| Formula | Space group | System | Functional | Remark | Result |
|---|---|---|---|---|---|
| SnSSe | #164 | +0.5% biaxial strain in the (0001) plane | PBE+D3(BJ) | - | strain energy Es 0.479 meV atom⁻¹; direction-averaged in-plane stress σip (positive for tension) 0.630 GPa |
| InGaNSb | P3m1 | -3% biaxial strain in the (0001) plane | MACE-MPA-0 (machine-learned potential) | - | strain energy Es 10.41 meV atom⁻¹; direction-averaged in-plane stress σip (positive for tension) -2.402 GPa |
| SnTi₂ZrS₈ | - | two-dimensional crystal, +4% biaxial strain in its plane | GFN1-xTB (tight binding) | - | strain energy Es 21.76 meV atom⁻¹; average in-plane stress (tensile positive) 2.269 N/m |
| GaAlSb2 | P3m1 | -4.5% biaxial strain in the (11-20) plane, other dimensions held | GGA-PBE | - | strain energy Es 49.49 meV atom⁻¹; direction-averaged in-plane stress σip (positive for tension) -6.308 GPa |
| Zn₃PBi | #25 | +1.6% biaxial strain in the (001) plane | WC | doubtful | strain energy Es 0.883 meV atom⁻¹ |
| SnSi₂GeO₈ | #5 | +3.6% uniaxial strain along [010], other dimensions held | GGA-PBEsol | - | strain energy Es 1.859 meV atom⁻¹; longitudinal stress in uniaxial tension (+) or compression (−) 1.106 GPa |
| CSi₇ | #8 | +0.75% biaxial strain in the (001) plane | PET-OMat-S (machine-learned potential) | - | strain energy Es 1.277 meV atom⁻¹; direction-averaged in-plane stress σip (positive for tension) 1.520 GPa |
| Sn₂CdMgO₆ | #31 | +1.5% biaxial strain in the (001) plane, other dimensions held | GGA-PBEsol | - | strain energy Es 5.804 meV atom⁻¹; direction-averaged in-plane stress σip (positive for tension) 5.585 GPa |